HSE06 gives monoclinic AuInTe3Zr (0 1 0) (space group P2_1/m, #11) (6.1 Å film) a work function φ of 4.91 eV.
PBEsol gives Ti_Hf (12-fold site) in triclinic Hf3Ni7 (space group P-1, #2) (8.33% Ti) a DOS within ~0.4 eV of E_F of 0.685 states/eV per atom.
PBEsol predicts that V_As[0] in hexagonal AsBeLi (space group P6_3mc, #186) (72-atom cell, from the pure elements) has an energy of formation of 4.07 eV.
r²SCAN+rVV10 gives the (11-20) surface of MnNiSn (space group P63/mmc) (6.5 Å film) a surface formation energy of 1.44 J m-2.
rSCAN predicts that monoclinic ITeV (space group P2_1/m, #11) has a net magnetic moment μ of 0.67 μ_B/atom.
r2SCAN predicts that the (100) surface of In2GeSTe2 (space group I4mm) (8.4 Å film) has a VBM depth below vacuum of 4.55 eV.
HSE06 gives N_i[0] in tetragonal BiCu2Sc2 (space group P4/mbm, #127) (30-atom cell) a DOS within ~0.4 eV of E_F of 0.345 states/eV per atom.
r²SCAN-L predicts that O_i[0] in trigonal GeILa (space group P-3m1, #164) (24-atom cell) has a DOS within ~0.4 eV of E_F of 0.251 states/eV per atom.
PBEsol predicts that H_i[0] in monoclinic silver bismuth tungstate (space group C2/m, #12) (24-atom cell) (remark: doubtful: the result may have an error that comes from the set-up or the analysis) has a maximum local spin moment of 0.311 Bohr magnetons.
PET-OMAD-S (machine-learned potential) gives V_Nb[0] (next to 8 Nb) in cubic Nb9Ta7 (space group Pm-3m, #221) (32-atom cell, Nb-rich) an energy of formation of 2.60 eV.
r2SCAN predicts that the (010) surface of Ga2Al3As5 (space group Cm) (8.0 Å film) has a VBM depth below vacuum of 5.49 eV.
PBEsol gives orthorhombic Br2Li5N (space group Immm, #71) a cell volume per atom of 16.8 Å^3/atom.